{"formula": "orthorhombic MgK2H3F", "sg": "Immm", "case": "at a pressure of 6 GPa", "xc": "HSE06", "calculated smallest direct gap [eV]": 5.385}
{"formula": "tetragonal Pd4MoW", "sg": "P4/mmm", "xc": "PET-OMAD-S (machine-learned potential)", "lowest optical phonon at the zone centre (negative if imaginary) [cm⁻¹]": 65.57}
{"formula": "tetragonal TiNb2Mg2", "sg": "I4/mmm", "xc": "MACE-MPA-0 (machine-learned potential)", "volume [Å³ per atom]": 19.0}
{"formula": "orthorhombic RbCs3Sb2F10", "sg": "Amm2", "xc": "r2SCAN", "mean distance from Cs to its 5 nearest neighbours [Å]": 3.060}
{"formula": "tetragonal SbB3N4", "sg": "P-4m2", "xc": "PET-OMat-S (machine-learned potential)", "elastic constant C11 [GPa]": 521.9, "elastic constant C12 [GPa]": 118.8, "elastic constant C13 [GPa]": 105.4, "elastic constant C33 [GPa]": 337.7, "elastic constant C44 [GPa]": -150.3}
{"formula": "rock salt HfC", "sg": "Fm-3m", "case": "biaxial ε_∥ = +1%, (111) plane", "xc": "GW (G0W0 from PBE)", "density of states within about 0.2 eV of the Fermi level [states/eV per atom]": 0.126}
{"formula": "monoclinic InLuO3", "sg": "P21/m", "xc": "PBEsol", "static dielectric constant": 9.7}
{"formula": "IrN2", "sg": "P21/c", "case": "+2.4% biaxial strain in the (010) plane, other dimensions held", "xc": "HSE06", "lowest optical phonon at the zone centre (negative if imaginary) [cm⁻¹]": 172.9}